{"formula": "otherwise bare GaN(11-20)", "case": "reaction H2(g) + C2H5* → H* + C2H6(g) (exchange with a surface group; the molecule's H atom bonds to the surface group's C atom, and the rest of the molecule stays on the surface) at a surface Ga atom, a neighbouring N bears H, 1.14 nm² cell", "xc": "RPBE//r2SCAN+rVV10", "remark": "not checked against measurements", "activation energy with respect to the adsorbed reactant [eV]": 1.20, "transition-state energy relative to the separated reactants [eV]": 1.26, "reverse barrier from the adsorbed products [eV]": 1.19, "overall kinetic barrier for reaction and desorption (largest cumulative climb between any state and a later one) [eV]": 1.26}
{"formula": "β-Si3N4(0001) with 6.0 NH2 and 6.0 NH per nm²", "case": "reaction Al-N-H* + Si2Cl6 → Al-N-Si(SiCl3)Cl2* + HCl (next cycle's ligand exchange; following N-H* + AlMe3 → N-AlMe2* + CH4 and then N-AlMe2* + NH3 → N-AlMe(NH2)* + CH4 and then N-AlMe(NH2)* + NH3 → N-Al(NH2)2* + CH4; the grafted Al is bonded to one N and two NH2 of the surface; SiCl3 = trichlorosilyl), 1.50 nm² cell", "xc": "HSE06-D3(BJ)//r2SCAN+rVV10", "remark": "r2SCAN+rVV10 missed its lab check on barriers; a higher saddle may lie on the way", "ΔE‡ relative to the adsorbed reactants [eV]": 1.48, "transition-state energy relative to the separated reactants [eV]": -0.39, "reverse barrier from the adsorbed products [eV]": 1.23}
{"formula": "HfO2 (amorphous, OH coverage 6.7 nm⁻²)", "case": "reaction O-TiCl3* + H2O → O-TiCl2(OH)* + HCl (co-reactant's ligand exchange; following O-H* + TiCl4 → O-TiCl3* + HCl; the grafted Ti is bonded to one O and one OH of the surface), 1.19 nm² cell", "xc": "r2SCAN+rVV10", "remark": "this method missed its lab check on barriers; one patch of a glass that a learned potential made", "ΔE‡ relative to the adsorbed reactants [eV]": 0.47, "transition-state energy relative to the separated reactants [eV]": -0.22, "reverse barrier from the adsorbed products [eV]": 0.36, "overall kinetic barrier (largest E_later − E_earlier over all pairs of states, counting desorption) [eV]": 0.64}
{"formula": "4H-SiC(0001) that is otherwise covered with H", "case": "reaction PH3(g) → PH2* + H* (dissociative adsorption) at two neighbouring top atoms (bare Si and bare Si), 0.98 nm² cell", "xc": "r2SCAN+rVV10", "remark": "this method missed its lab check on barriers; a spin crossing wasn't calculated", "activation energy with respect to the adsorbed reactant [eV]": 0.08, "reverse reaction barrier [eV]": 2.31}
{"formula": "Ge(111) with a monolayer of H (one on each outermost Ge atom)", "case": "etch step (*Ge)GeH2Cl → *GeCl + GeH2(g) (GeH2 leaving), 1.25 nm² cell", "xc": "HSE06-D3(BJ)//r2SCAN+rVV10", "remark": "r2SCAN+rVV10 missed its lab check on barriers; the products lie above the transition state; the saddle covers only part of the step", "activation energy [eV]": 1.68, "overall barrier height (greatest energy of any state above any preceding one, desorption steps included) [eV]": 2.35}
{"formula": "α-quartz SiO2(0001) surface with 9.7 geminal OH groups per nm²", "case": "etch step (*O)2SiF2 + HCl(g) + NH3(g) → (*O)SiClF2 + *OH + NH3(g) (HCl breaking the Si-O back bond, with NH3 as the proton's relay), 1.44 nm² cell", "xc": "r2SCAN+rVV10", "remark": "this method missed its lab check on barriers; a higher saddle may lie on the way; a proton is already shared or passed in the adsorbed state; the saddle covers only a later part of the step", "reaction barrier measured from the adsorbed initial state [eV]": 1.81}
{"formula": "(110)-oriented GaAs with an otherwise clean surface and −1.5% in-plane biaxial strain", "case": "reaction CH3* + H* → CH4(g) (recombinative desorption) at two bonded surface atoms (Ga-CH3 and As-H), 1.31 nm² cell", "xc": "HSE06-D3(BJ)//r2SCAN+rVV10", "remark": "r2SCAN+rVV10 missed its lab check on barriers; a higher saddle may lie on the way", "activation energy [eV]": 1.59, "reverse barrier from the adsorbed products [eV]": 1.94}
{"formula": "hydrogen-covered germanium (001) 2×1 surface", "case": "reaction SiHCl3(g) + H* → SiHCl2* + HCl(g) (exchange with a surface group; the molecule's Si atom gives one of its own H atoms to the leaving group, and takes the surface's) at a surface Sn atom next to Ge, 2.56 nm² cell", "xc": "RPBE//r2SCAN+rVV10", "remark": "not checked against measurements", "reaction barrier starting from an intermediate, E_act [eV]": 2.05, "transition-state energy relative to the separated reactants [eV]": 2.13, "reverse barrier from the adsorbed products [eV]": 1.27, "overall kinetic barrier for reaction and desorption (largest cumulative climb between any state and a later one) [eV]": 2.13}
{"formula": "clean Si(100)-p(2×2) with buckled dimers", "case": "reaction MoO2Cl* → MoO2* + Cl* (further dissociation; following MoO2Cl2 → MoO2Cl* + Cl*; the grafted Mo is bonded to one Si of the surface), 1.18 nm² cell", "xc": "HSE06-D3(BJ)//r2SCAN+rVV10", "remark": "not checked against measurements; a lower path may exist; a spin crossing wasn't calculated; its electronic state is in doubt; other bonds change too; the products lie above the transition state; the saddle covers only part of the step", "ΔE‡ (from the start of the path) [eV]": 0.97}
{"formula": "clean (101) facet of anatase TiO2", "case": "reaction SiCl3* → SiCl2* + Cl* (further dissociation; following Si2Cl6 → SiCl3* + SiCl3*; the grafted Si is bonded to one O of the surface; SiCl3 = trichlorosilyl), 1.16 nm² cell", "xc": "HSE06-D3(BJ)//r2SCAN+rVV10", "remark": "not checked against measurements; its electronic state is in doubt; other bonds change too", "ΔE‡ (from the start of the path) [eV]": 1.62, "reverse reaction barrier [eV]": 1.66}
{"formula": "clean Ir(111)", "case": "etch step CH3Cl(g) → CH3 (on 1 Ir) + Cl (on 3 Ir) (CH3Cl breaking its C-Cl bond), 1.02 nm² cell", "xc": "RPBE//r2SCAN+rVV10", "remark": "not checked against measurements; a lower path may exist", "reaction barrier with respect to the adsorbed reactant [eV]": 1.38, "transition-state energy relative to the separated reactants [eV]": 1.58, "E_a,rev [eV]": 1.98, "largest cumulative energy rise between any state and a later one on the reaction pathway [eV]": 1.58}
{"formula": "glassy GeSe", "case": "reaction Ge-Se + NH3 → Ge-NH2 + H-Se of one molecule with one Ge-Se bond, mean over 3 typical bonds", "xc": "rev-vdW-DF2 on r2SCAN+rVV10 geometries", "remark": "barely checked against measurements; a learned potential made the glass; probably about 0.2 eV too low, to judge by coupled cluster on molecules; many such bonds gave no path; at some sites the attacked bond doesn't fully break; a higher saddle may lie on the way; at some sites a higher saddle may lie on the way; at some sites it includes the molecule's move from another atom, where it may react more easily", "reaction barrier measured from the molecule's most stable state beside the bond [eV]": 1.45}